With BLYP, we obtain for c-Si a longitudinal acoustic velocity (v$_{L}$) of 8.60 km s⁻¹, a transverse sound velocity v$_{t}$ of 5.38 km s⁻¹ and a Debye temperature θ$_{D}$ of 635 K. In experiments on it, the longitudinal speed of sound is 8.47 km/s, the transverse speed of sound is 5.84 km/s (approximate, anisotropic) and the Debye temperature is 630 K (approximate value).